First-principles data

| compound | symmetry | system | observed | method | remark | result |
|---|---|---|---|---|---|---|
| Hf2TiCN2 | I4mm | Sn substituting for Ti, 1 in 5 | - | PW91 | - | DOS near E_F (about ±0.4 eV) 0.289 states/eV per atom |
| Co2BeSi | Fm-3m, No. 225 | (110) facet, 5.6 Å thin film | - | GGA-PBEsol | - | surface energy 2.68 J/m² |
| ordered Ta0.5Nb0.5C | Pmm2, No. 25 | - | - | rev-vdW-DF2 | - | calculated energy gap 0.00 eV |
| Cu3Ni2 | R-3m, No. 166 | (10-11) facet, 8.6 Å thin film | - | MEAM (force field) | - | surface energy 1.58 J/m² |
| B1 AlN | - | - | AlN (phase not stated): band gap 6.08 eV (2 K, strain-free, from free exciton energies) | HSE | - | calculated energy gap 5.95 eV |
| w-BN | P63mc | (11-20) surface, 12.8 Å film | BN (cubic, F-43m): electron affinity -0.3 eV | GGA-PBE | - | conduction band minimum below the vacuum level 2.68 eV |
| CaH2 | Fm-3m, No. 225 | (110) facet, 22.8 Å thin film | - | WC | doubtful: it includes the strain energy of another functional's geometry | surface energy 0.63 J/m² |
| CdBeSi2P4 | I-4, No. 82 | neutral vacancy on the beryllium sublattice, 32-atom supercell, referenced to the pure elements | - | WC | doubtful: it includes the strain energy of another functional's geometry | energy of formation 3.06 eV |
| Ni3CoB2 | Fmm2, No. 42 | (110) facet, 5.4 Å thin film | - | WC | doubtful: it includes the strain energy of another functional's geometry | surface energy 3.06 J/m² |
| HfTiSi4 | F222 | - | - | GGA-PBE | - | length of lattice vector a 4.935 Å; b-axis lattice constant 8.451 Å; lattice parameter c 8.773 Å |
| Si | I41/amd | neutral O interstitial, under +1% of biaxial strain in the (001) plane, 32-atom cell | - | GGA-PBE | - | displacement d_max of the most displaced host atom 0.413 Å |
| Ag3KSe2 | C2/m, No. 12 | - | - | GGA-PBEsol | doubtful | DOS near E_F (about ±0.4 eV) 0.057 states/eV per atom |